Calculated properties

Cu7Zn (P2/m, #10) (+1.6% equibiaxial strain in (001)) was studied in GGA-PBE, where its d_max from Cu to its first coordination shell equals 2.644 Å and its out-of-plane strain ε⊥ for the (001) orientation equals -1.093 %.

Within GGA-PBE, AgAlCuPt (Pmmm, #47) is found to have a d_max from Cu to its first coordination shell of 2.858 Å.

Within GGA-PBEsol, CoCu3 (Cmmm) (-1.5% biaxial strain in the (001) plane) is found to have a d_max from Cu to its first coordination shell of 2.490 Å and an out-of-plane strain ε⊥ for the (001) orientation of 1.143 %.

AlCl4Cu (P2/m, #10) ([100] axis strained uniaxially by -2.4%) was studied in PBE+D3(BJ), where its d_max from Cu to its first coordination shell equals 2.610 Å and its ⟨ε⊥⟩ equals 0.126 %.

Within GGA-PBEsol, Na3CuO2 (Ibam) (-0.8% biaxial strain in the (001) plane) is found to have a d_max from Cu to its first coordination shell of 1.865 Å and an out-of-plane strain ε⊥ for the (001) orientation of 0.527 %.

CuMg6Sn (Amm2, #38) (+3% equibiaxial strain in (001)) was studied in GGA-PBE, where its d_max from Cu to its first coordination shell equals 3.404 Å and its out-of-plane strain ε⊥ for the (001) orientation equals -3.710 %.

Within GGA-PBEsol, Ba2LaCu3O7 (Pmmm) (+1% biaxial strain in the (001) plane) is found to have a d_max from Cu to its first coordination shell of 2.120 Å and an out-of-plane strain ε⊥ for the (001) orientation of -0.841 %.

Within GGA-PBE, CCu3Se (Amm2, #38) is found to have a d_max from Cu to its first coordination shell of 2.061 Å.

CoCu4NiSn2 (Amm2, #38) was studied in GGA-PBE, where its d_max from Cu to its first coordination shell equals 2.875 Å.

CuO8S2Sb (Pm, #6) (-2.4% equibiaxial strain in (001)) was studied in GGA-PBEsol, where its d_max from Cu to its first coordination shell equals 2.031 Å and its out-of-plane strain ε⊥ for the (001) orientation equals 1.064 %.

CuNi2Sn (Amm2, #38) (at 4.5 GPa) was studied in GGA-PBE, where its d_max from Cu to its first coordination shell equals 2.834 Å and its dilatation ΔV/V equals -2.826 %.

Cu5NiSn2 (Amm2, #38) (at 7.5 GPa) was studied in GGA-PBEsol, where its d_max from Cu to its first coordination shell equals 2.847 Å and its dilatation ΔV/V equals -4.718 %.

CuP2 (P2_1/c, #14) (+0.5% equibiaxial strain in (010)) was studied in GGA-PBE, where its d_max from Cu to its first coordination shell equals 2.491 Å.

Within r²SCAN, CuInO4Sn (Pmc2_1, #26) is found to have a d_max from Cu to its first coordination shell of 2.298 Å.

CuS2Sb (Pnma, #62) ([001] axis strained uniaxially by +1%) was studied in GGA-PBEsol, where its d_max from Cu to its first coordination shell equals 2.289 Å and its ⟨ε⊥⟩ equals -0.289 %.

AsCuK2 (Cmcm, #63) (at 1.5 GPa) was studied in GGA-PBE, where its d_max from Cu to its first coordination shell equals 2.345 Å and its dilatation ΔV/V equals -6.131 %.